Calculated properties

the loss of one H atom from adsorbed CH$_2$CHCHCH$_2$ to the Ir(100) surface, leaving CH$_2$CHCHCH* and H* was studied in r2SCAN+rVV10//rev-vdW-DF2 (remark: the same calculation in rev-vdW-DF2 missed its lab check), where its forward activation barrier from the adsorbed reactant equals 0.32 eV and its TS energy vs. gas-phase reactant equals -3.15 eV.
the reaction MoOCl4* → MoCl4* + O* on Mo(110) precovered with 14.3 Al per nm² (1.12 nm² cell) was studied in rev-vdW-DF2 (remark: this method missed its lab check on clean surfaces' barriers; it may split as it lands; the saddle has no imaginary mode on a rigid slab), where its forward activation barrier from the adsorbed reactant equals 0.38 eV.